Calculated properties

Calculations on the reaction Hf(NMe2)4 → Hf(NMe2)3* + NMe2* (Hf(NMe2)4 = tetrakis(dimethylamido)hafnium) at a full inhibitor layer of benzenethiol (bound by PhSH → C6H5S* + ½ H2; 1.9 per nm²) on clean (0001) surface of ruthenium (simulation cell cross-section 1.57 nm²) with r2SCAN+rVV10 (remark: an unconfirmed saddle; the inhibitors move aside, over an unknown barrier) yield a Bader charge of the reacting Ru atom at the transition state of 0.23 e, a Bader charge of the reacting Hf atom at the transition state of 2.35 e and a Bader charge of the reacting N atom at the transition state of -1.13 e.

Calculations on the reaction RuO3(OH)* + H2 → RuHO2(OH)2* on disordered RuO2 layer on Ru(0001), with 3.8 OH per nm² (a model of ruthenium's native oxide), carrying the product of O-H* + RuO4 → O-RuO3(OH)* (simulation cell cross-section 1.57 nm²) with r2SCAN+rVV10 (remark: one patch of a glass that a learned potential made; the reference surface relaxed to a lower form; the surface rearranged as it relaxed) yield a Bader charge of the reacting Ru atom at the transition state of 1.98 e and a Bader charge of the reacting O atom at the transition state of -0.91 e.

Calculations on the reaction Ru(chd)(CO)3 → Ru(chd)(CO)2* + CO* (Ru(chd)(CO)3 = tricarbonyl(1,3-cyclohexadiene)ruthenium) at a full inhibitor layer of 3-hexyne (bound by hexyne → C6H9* + ½ H2; 2.7 per nm²) on clean (111) surface of copper (simulation cell cross-section 1.48 nm²) with r2SCAN+rVV10 yield a Bader charge of the reacting Ru atom at the transition state of 0.78 e and a Bader charge of the reacting C atom at the transition state of 1.05 e.